Al-N bond breaking by H2O in the water-solvated Al(OH)F(H2O)-NHAl(OH)2(H2O) cluster model of AlN, hydrolysis in pure H₂O, 3 explicit waters in addition to the reactants / ωB97M-V/SMD//B3LYP-D4 (remark: this method missed its lab check; includes the metal's uptake of water; the metal may hold too few waters; forms with a further bridge, which can be much lower, were left out) / electronic energy of the reactant complex relative to the isolated reactants: -77.4 kJ mol⁻¹ / electronic barrier to Al–N bond scission measured from the separated reactants: -16.8 kJ mol⁻¹ / electronic energy of the post-reaction complex with respect to the separated reactants: -133.8 kJ mol⁻¹
monoclinic hafnia [P21/c, no. 14], strontium–hydrogen defect pair (Sr(Hf)–H(i)), charge 0, spin 1/2, about C1 symmetry, nucleus: Hf with 7 O at 2.02 to 2.44 Å, 2.03 Å from the atom with the most spin / HSE06 (remark: this charge is never the stable one; the isotropic part lacks core polarization) / A_iso(¹⁷⁷Hf): -24.3 MHz / ¹⁷⁷Hf anisotropic hyperfine parameter b (A∥ = a + 2b): -0.92 MHz
tungsten disilicide (WSi2), (320) facet, C11b-type, unreconstructed (110)-vicinal surface / r²SCAN+rVV10 on rescaled PBEsol geometries (remark: not checked against measurements) / surface energy per unit area: 2.85 J m⁻²
an NbOI2-type monolayer of NbOBr2, at -1% biaxial strain, relaxed from a polar start / PBEsol (remark: the same calculation in r2SCAN+rVV10 missed its lab check) / polar displacement of the metals along the metal-oxygen chain axis: 0.049 Å
amorphous In2O3, O atom (bonded to 4 In; 3.37 Å from the defect) at interstitial H (charge -1; as a hydroxyl; nearest metals In at 2.6 Å, In at 2.7 Å, In at 2.8 Å, In at 3.5 Å and In at 3.6 Å) / LAK on r²SCAN geometries (remark: such values missed their lab check; a learned potential made the glass; the structure isn't a minimum in HSE06; it may ionize in a larger cell; metals trap two of the electrons, and in HSE06 such forms are almost never as stable as charge +1; includes a lasting rearrangement of the glass) / ¹⁷O quadrupole coupling constant (C_Q): 3.04 MHz
single Ti atom adsorbed at a close-packed step of Al(100) / r²SCAN+rVV10 (remark: the adatom is metastable, as it's lower once it enters or rearranges the surface) / adatom energy at the step bottom relative to the terrace: -0.562 eV
gaseous MgCp(vinyl), name: (cyclopentadienyl)(vinyl)magnesium / binary-encounter-Bethe (BEB) theory on G0W0 levels//ωB97X-D3(BJ) (remark: not checked against measurements) / 70 eV total electron ionisation (EI) cross-section: 20.2 Å² / 100 eV total electron ionisation (EI) cross-section: 19.3 Å² / 200 eV total electron ionisation (EI) cross-section: 14.9 Å² / 500 eV total electron ionisation (EI) cross-section: 8.56 Å² / 1000 eV total electron ionisation (EI) cross-section: 5.14 Å²
BaF2(111), reaction Ba(Me2amd)2* → Ba vacancy + Ba(Me2amd)2(g) (Me2amd = N,N'-dimethylacetamidinate) at a top Ba atom (originally bonded to 7 F), 1.48 nm² cell / rev-vdW-DF2//r²SCAN+rVV10 (remark: not checked against measurements) / desorption energy (E_des) of the etch product: 4.36 eV
a-Al2O3 on a-InGa3Zn2O8, added O atom (bonded to 1 Al at 1.77 Å and 2 Ga at 1.97 to 2.01 Å; 0.8 Å into the amorphous InGa3Zn2O8 from the interface) at interstitial O (charge -2; 0.8 Å into the amorphous InGa3Zn2O8 from the interface) in a stack / r²SCAN ΔSCF on HSE06 geometries (remark: atoms' shifts narrowly missed their lab check; one small model of the interface; includes a wider rearrangement of the stack; atoms move off their sites) / O 1s BE shift (reference: mean peak position inside the amorphous InGa3Zn2O8, defect absent): -0.69 eV
copper (Cu) [Fm-3m, no. 225], W–W solute pair (both atoms on Cu lattice sites), 3.64 Å pair in a 108-site cell, parent sites 3.57 Å apart, 4 host atoms common to both first shells / RPBE on rescaled r²SCAN geometries (remark: the same calculation in r2SCAN missed its lab check on indium's pairs in Cu and Ag; the interaction reaches far, so further shells and periodic images may matter) / Eb (positive if bound): 0.143 eV
Cp adsorbed on Pt(111) / optB88-vdW//rev-vdW-DF2 (remark: the same calculation in rev-vdW-DF2 missed its lab check) / formation energy relative to CH4(g) and H2(g): 4.04 eV
Al2Sc [Fd-3m, no. 227], unsupported 1.09-nm-thick nanosheet with (111) faces, made, 9 atomic layers, Al termination top and bottom, bulk-truncated d12(Al–Sc) = 1.64 Å, 300 K, I ∥ [10-1], site-projected within atomic spheres / r²SCAN / layer-resolved ballistic conductance fraction (layer 1 from the top, Al plane): 7.3 % / layer-resolved ballistic conductance fraction (layer 2 from the top, Sc plane): 17.7 % / layer-resolved ballistic conductance fraction (layer 3 from the top, Al plane): 1.9 % / layer-resolved ballistic conductance fraction (layer 4 from the top, Sc plane): 20.9 % / layer-resolved ballistic conductance fraction (layer 5 from the top, Al plane): 4.5 %
ordered Hf0.5Zr0.5O2 [Pc, no. 7], tungsten–hydrogen defect pair (W(Hf)–H(i)), net spin moment: 1 μB for charge 0, 2 μB for charge -1, metastable defect configuration for charge 0 / HSE06 + one-dimensional multiphonon theory (remark: such values missed their lab check badly, and real capture can be far faster) / electron capture cross section by direct multiphonon emission at 300 K for the defect in charge state 0: 1.1e-15 cm² / electron capture cross section by direct multiphonon emission at 150 K for the defect in charge state 0: 1.1e-15 cm² / electron capture cross section by direct multiphonon emission at 450 K for the defect in charge state 0: 1.3e-15 cm² / direct multiphonon rate coefficient for electron capture at T = 300 K into the defect with initial charge q = 0: 9.8e-09 cm³/s / activation energy of the electron capture cross-section near 300 K, charge state 0: 0.01 eV
Ga2O3 in the amorphous state, O atom (bonded to 3 Ga; 2.29 Å from the defect) at an O vacancy (charge +2; the missing O was bonded to 3 Ga; nearest metals Ga at 2.4 Å, Ga at 2.5 Å, Ga at 2.7 Å, Ga at 3.1 Å and Ga at 3.7 Å) / LAK on r²SCAN geometries (remark: such values missed their lab check; a learned potential made the glass; includes a lasting rearrangement of the glass) / ¹⁷O quadrupole coupling constant (C_Q): 5.11 MHz
diamond-cubic Ge [Fd-3m], C on Ge's site next to N on Ge's site, net spin 1 μB at charge -2 and 0 μB at charge -3 / r²SCAN (remark: it has rearranged away from the named sites; one charge is never the lowest (negative U); depends on the cell's size; one charge would lose its carrier to a band; such energies were too low in their lab check) / vertical emission energy for radiative capture of a hole by the defect in charge state -3: 0.43 eV
BaTiO3-based perovskite alloy with 6 Ca on the Ba sublattice and 6 Hf on the Ti sublattice per 8 formula units, single SQS, unstressed, space group Cc (No. 9) / HSE06 on r²SCAN+rVV10 geometries (remark: not checked against measurements) / calculated energy band gap: 4.90 eV